Calculated properties

formula  symmetry  case  method  remark  result
Sr2RuAlO6 (strontium ruthenium aluminum oxide)  Fm-3m, no. 225  (001) plane strained biaxially by +0.5%  MACE-MPA-0 (machine-learned potential)  not the ground state  energy relative to the unstrained cell 0.473 meV/atom; mean in-plane stress, positive in tension 1.270 GPa
Mg4PtPdGe2 (magnesium platinum palladium germanide)  P-6m2, no. 187  -  DFT-PBEsol  -  density of states within about 0.2 eV of the Fermi level 0.236 states/eV per atom; shear modulus (Hill average) 47.30 GPa; Young's modulus (Hill average) 120.8 GPa; elastic constant C11 180.4 GPa; elastic constant C12 94.62 GPa; elastic constant C13 33.72 GPa
V3Te (vanadium telluride)  Pm-3n, no. 223  -  PET-OMAD-S (machine-learned potential)  -  volume 14.3 Å³ per atom
ordered Ga0.75Al0.25P0.75Sb0.25  Amm2, no. 38  -  DFT-r2SCAN  -  lowest optical phonon at the zone centre (negative if imaginary) 57.54 cm⁻¹
ordered ZnGe0.5Si0.5P2  I-42m, no. 121  -  DFT-HSE06  -  calculated band gap 1.18 eV
TiAgNiAl  F-43m  -  DFT-r2SCAN  -  volume 14.5 Å³ per atom
MgBeZn2Te4 (magnesium beryllium zinc telluride)  R3m, no. 160  (10-10) plane strained biaxially by -1.6%  DFT-PBEsol  -  lowest optical phonon at the zone centre (negative if imaginary) 29.28 cm⁻¹
ordered Rb0.5K0.5BrF  Cmcm, no. 63  -  DFT-PBEsol  -  static dielectric constant 9.1